| formula | space group | case | functional | remark | result |
|---|---|---|---|---|---|
| Mg4As2O9 | P-3 | at 4 GPa | PBE | doubtful | hole effective mass (harmonic mean over directions) 2.368 m_e |
| Bi$_2$S$_3$ | - | nanosheet, isotropic in-plane strain of -2% | r2SCAN | - | hole effective mass (harmonic mean over directions) 0.500 m_e; strain energy E$_s$ 7.493 meV atom⁻¹; average in-plane stress (tensile positive) -2.153 N/m |
| TiPbSr$_2$O$_6$ | I4/m, No. 87 | - | PBEsol | doubtful | hole effective mass (harmonic mean over directions) 2.419 m_e |
| rhombohedral AlF$_3$ | - | pressurized to 2 GPa | WC | doubtful | hole effective mass (harmonic mean over directions) 4.808 m_e |
| MoWS$_2$Se$_2$ | P3m1, No. 156 | -3.6% (0001) biaxial strain | GLLB-SC | - | hole effective mass (harmonic mean over directions) 0.858 m_e |
| S | P3$_2$21, No. 154 | pressurized to 1.5 GPa | SCAN | - | hole effective mass (harmonic mean over directions) 0.641 m_e |
| SnO$_2$ | P3$_2$21, No. 154 | - | PBE | doubtful | hole effective mass (harmonic mean over directions) 7.090 m_e |
| PbTi2SnO6 | P4mm | - | LAK | - | hole effective mass (harmonic mean over directions) 0.588 m_e |
| In$_3$YO$_6$ | R3, No. 146 | in the unit cell of BiIn$_3$O$_6$ | PBE | doubtful | hole effective mass (harmonic mean over directions) 3.402 m_e |
| InSc$_2$Y$_3$N$_6$ | P2/m, No. 10 | +1.5% strain applied along the [100] axis | PBEsol | - | hole effective mass (harmonic mean over directions) 0.448 m_e; strain energy E$_s$ 2.501 meV atom⁻¹; uniaxial stress σ (positive in tension) 4.211 GPa |
| WMoS4 | Cm | -1.2% biaxial strain in the (100) plane | r2SCAN+D3(BJ) | - | hole effective mass (harmonic mean over directions) 0.738 m_e; strain energy E$_s$ 5.148 meV atom⁻¹; average in-plane stress (tensile positive) -3.766 GPa |
| Zn2GaAl3O8 | Cm | - | PBE | doubtful | hole effective mass (harmonic mean over directions) 1.502 m_e |
| AlInO$_3$ | P6$_3$/mmc, No. 194 | - | LDA | - | hole effective mass (harmonic mean over directions) 1.440 m_e |
| ZnMgO$_2$ | P$\bar{4}$m2, No. 115 | +2.4% (001) biaxial strain | PBE | - | hole effective mass (harmonic mean over directions) 0.810 m_e; strain energy E$_s$ 4.066 meV atom⁻¹; average in-plane stress (tensile positive) 2.144 GPa |
| Bi$_2$Ba$_2$O$_5$ | P2$_1$/c, No. 14 | (001) biaxial strain, ε$_∥$ = +2.4%, ε$_⊥$ = 0 | PBE | doubtful | hole effective mass (harmonic mean over directions) 1.312 m_e |
| Ti$_3$HfO$_8$ | C2/m, No. 12 | -1.5% strain applied along the [010] axis | GFN1-xTB (tight binding) | - | hole effective mass (harmonic mean over directions) 0.821 m_e; strain energy E$_s$ 1.922 meV atom⁻¹; uniaxial stress σ (positive in tension) -4.330 GPa |
| Sn$_3$SiO$_8$ | Pmm2, No. 25 | - | optB86b-vdW | - | hole effective mass (harmonic mean over directions) 1.663 m_e |
| omeiite (OsAs$_2$) | Pnnm, No. 58 | (010) biaxial strain, ε$_∥$ = +1.5%, ε$_⊥$ = 0 | PBE | - | hole effective mass (harmonic mean over directions) 1.104 m_e; strain energy E$_s$ 9.149 meV atom⁻¹; average in-plane stress (tensile positive) 5.592 GPa |
| AlB$_3$N$_3$P | Imm2, No. 44 | - | GFN1-xTB (tight binding) | - | hole effective mass (harmonic mean over directions) 1.111 m_e |
| T-TaYO$_4$ | - | - | PBEsol | doubtful | hole effective mass (harmonic mean over directions) 1.921 m_e |
| Zn$_2$Cd$_5$SSe$_6$ | R3m, No. 160 | +1.5% (10$\bar{1}$0) biaxial strain | PBEsol | - | hole effective mass (harmonic mean over directions) 0.181 m_e; strain energy E$_s$ 2.983 meV atom⁻¹; average in-plane stress (tensile positive) 1.224 GPa |
| SbPbAsO$_6$ | P312, No. 149 | - | optB86b-vdW | - | hole effective mass (harmonic mean over directions) 0.676 m_e |
| Cd$_2$Mg$_2$Se$_3$Te | P3m1, No. 156 | - | r2SCAN | - | hole effective mass (harmonic mean over directions) 0.488 m_e; Voigt–Reuss–Hill shear modulus 15.06 GPa; E$_{Hill}$ 40.80 GPa; elastic stiffness constant C$_{11}$ 67.83 GPa; elastic stiffness constant C$_{12}$ 38.62 GPa |
| PbSiC2 | P3m1 | on the lattice of SnSiC2 | r2SCAN | - | hole effective mass (harmonic mean over directions) 0.424 m_e |
| VTaSc$_2$O$_8$ | I$\bar{4}$, No. 82 | - | r2SCAN+D3(BJ) | - | hole effective mass (harmonic mean over directions) 2.196 m_e |
| K$_2$TeBr$_6$ | Fm$\bar{3}$m, No. 225 | pressurized to 2 GPa | LDA | - | hole effective mass (harmonic mean over directions) 0.979 m_e |
| Al$_3$PAs$_2$ | P3m1, No. 156 | - | PBEsol | - | hole effective mass (harmonic mean over directions) 0.295 m_e; Voigt–Reuss–Hill shear modulus 41.52 GPa; E$_{Hill}$ 105.6 GPa; elastic stiffness constant C$_{11}$ 140.5 GPa; elastic stiffness constant C$_{12}$ 49.61 GPa |
| low quartz (SiO$_2$) | - | +3% strain applied along the [0001] axis | GLLB-SC | doubtful | hole effective mass (harmonic mean over directions) 4.494 m_e |
| AlScN$_2$ | P4/mmm, No. 123 | - | PBEsol | - | hole effective mass (harmonic mean over directions) 0.270 m_e; Voigt–Reuss–Hill shear modulus 178.0 GPa; E$_{Hill}$ 423.3 GPa; elastic stiffness constant C$_{11}$ 487.6 GPa; elastic stiffness constant C$_{12}$ 63.97 GPa |
| Zn2AsBr | P2 | -1.6% biaxial strain in the (001) plane | PBE+D3(BJ) | doubtful: the gap is so narrow that the bands may be inverted | hole effective mass (harmonic mean over directions) 0.319 m_e |
| Sn$_2$PbCaO$_6$ | Amm2, No. 38 | pressurized to 2 GPa | PBE | doubtful | hole effective mass (harmonic mean over directions) 1.504 m_e |
| MnCd$_5$S$_5$Se | P3m1, No. 156 | pressurized to 0.5 GPa | r2SCAN+rVV10 | - | hole effective mass (harmonic mean over directions) 0.474 m_e; largest on-site spin moment 4.312 μB |